Cl-terminated Ge(100)-(2×1) (one Cl per dimer atom), recoil ejection of Ge from the surface, kick along the outward normal to Ge, 4 Ge-Ge bonds to the surface, 3.28 Å below the highest atom, 1.28 nm² cell at 0 K, one trajectory at 10.42 eV recoil by r2SCAN molecular dynamics → magnetization integrated over the atomic spheres of the Ge at 100.35 fs 0.00 μB, magnetization integrated over the atomic spheres of the Ge at 120.03 fs 0.33 μB, magnetization integrated over the atomic spheres of the Ge at 141.93 fs 0.40 μB, magnetization integrated over the atomic spheres of the Ge at 171.52 fs 0.50 μB, magnetization integrated over the atomic spheres of the Ge at 202.78 fs 0.59 μB, magnetization integrated over the atomic spheres of the Ge at 238.51 fs 0.66 μB